DFT results

r2SCAN+rVV10//rev-vdW-DF2 run on SiH₃N(CH₃)₂ adsorbate on tetragonal MoSi₂(112) (Si termination) precovered with PF₃ at 4.0 nm⁻², surface cell area 1.24 nm² (remark: the same calculation in rev-vdW-DF2 missed its lab check on clean surfaces; the surface itself rearranges; the layer rearranges into a lower form than its reference; an adsorbed state may be short-lived; the layer has a lower arrangement that the search missed; the search may have missed a lower arrangement of the layer; it binds differently on the clean surface) finished: change in adsorption energy from the clean surface (positive if weaker) = 0.85 eV
rev-vdW-DF2 run on AlCl3 adsorbed on Al-terminated RuAl(100) precovered with 1.9 chd per nm², 1.61 nm² cell, chd: 1,3-cyclohexadiene (remark: this method missed its lab check on clean surfaces; the clean surface's cell may differ in width) finished: change in adsorption energy from the clean surface (positive if weaker) = -0.16 eV
RPBE//rev-vdW-DF2 run on H₂O/Rh(211) with 1.7 EtCp nm⁻² preadsorbed, surface cell area 1.78 nm² (remark: the same calculation in rev-vdW-DF2 missed its lab check on clean surfaces; the clean surface's cell may differ in width) finished: change in adsorption energy from the clean surface (positive if weaker) = 0.09 eV
RPBE//rev-vdW-DF2 run on N₂H₄ on ruthenium(10-15) with a Me-amd precoverage of 2.4 per nm², 1.69 nm² cell, Me-amd: N,N'-dimethylacetamidinate (remark: the same calculation in rev-vdW-DF2 missed its lab check on clean surfaces; the clean surface's cell may differ in width) finished: change in adsorption energy from the clean surface (positive if weaker) = 0.91 eV
r2SCAN+rVV10//rev-vdW-DF2 run on adsorbed SiHI₂ on the silicon-terminated (111) surface of CoSi₂ already bearing 1.8 PF₃ per square nanometer, surface cell area 1.12 nm² (remark: the same calculation in rev-vdW-DF2 missed its lab check on clean surfaces; an adsorbed state may be short-lived) finished: change in adsorption energy from the clean surface (positive if weaker) = -0.06 eV
optB88-vdW//rev-vdW-DF2 run on Ir(EtCp)(cod) adsorbed on Ir(211) precovered with 7.7 NH per nm², 1.82 nm² cell, cod: 1,5-cyclooctadiene (remark: the same calculation in rev-vdW-DF2 missed its lab check on clean surfaces; an adsorbed state may be short-lived; an adsorbate's ring lies on the surface, and has nearly left its metal; it binds differently on the clean surface) finished: change in adsorption energy from the clean surface (positive if weaker) = 2.82 eV
RPBE//rev-vdW-DF2 run on Si₃H₈ adsorbed on a silicon-terminated Mo₃Si(110) slab precovered with 5.9 iodine atoms per nm², surface cell area 1.35 nm² (remark: the same calculation in rev-vdW-DF2 missed its lab check on clean surfaces; it may split as it lands; it binds differently on the clean surface) finished: change in adsorption energy from the clean surface (positive if weaker) = 1.16 eV
optB88-vdW//rev-vdW-DF2 run on AlI₃ adsorbed on Al-terminated Al₃Ti(110) with 17.1 × 10¹⁴ atoms/cm² of predeposited Al, surface cell area 1.4 nm² (remark: the same calculation in rev-vdW-DF2 missed its lab check on clean surfaces; the surface itself rearranges; an adsorbed state may be short-lived; it may split as it lands) finished: change in adsorption energy from the clean surface (positive if weaker) = 0.71 eV
r2SCAN+rVV10//rev-vdW-DF2 run on MoH2(EtCp)2 adsorbed on Mo(110) precovered with 9.1 CO per nm², surface cell area 1.75 nm² (remark: the same calculation in rev-vdW-DF2 missed its lab check on clean surfaces; an adsorbate's ring lies on the surface, and has nearly left its metal; an adsorbed state may be short-lived; it may split as it lands) finished: change in adsorption energy from the clean surface (positive if weaker) = 1.51 eV
r2SCAN+rVV10//rev-vdW-DF2 run on atomic H adsorbed on Al/Ni-terminated NiAl(110) precovered with 2.4 acac per nm², 1.64 nm² cell, acac: acetylacetonate (remark: the same calculation in rev-vdW-DF2 missed its lab check on clean surfaces; the layer rearranges into a lower form than its reference; the clean surface's cell may differ in width) finished: change in adsorption energy from the clean surface (positive if weaker) = -0.11 eV
r2SCAN+rVV10//rev-vdW-DF2 run on atomic I adsorbed on Si-terminated C54-TiSi2(111) precovered with 1.7 C6H6 per nm², surface cell area 1.82 nm² (remark: the same calculation in rev-vdW-DF2 missed its lab check on clean surfaces; the clean surface's cell may differ in width) finished: change in adsorption energy from the clean surface (positive if weaker) = -0.09 eV
optB88-vdW//rev-vdW-DF2 run on SiH₂I₂* on Co/Si-terminated CoSi(100) precovered with 20.5 Co*/nm², surface cell area 1.17 nm² (remark: the same calculation in rev-vdW-DF2 missed its lab check on clean surfaces; an adsorbed state may be short-lived; it may split as it lands; an adsorbate has partly split; it binds differently on the clean surface) finished: change in adsorption energy from the clean surface (positive if weaker) = 0.93 eV